When In2Ga2AlSb5 in Imm2 is calculated with HSE06, the conduction-band effective mass is 0.04 m0.

When Zr3C2 in C2/m, #12 is calculated with r²SCAN, the electron-phonon coupling constant λ is 0.281 and the conduction-electron mean free path at 300 K is 8.348 nm.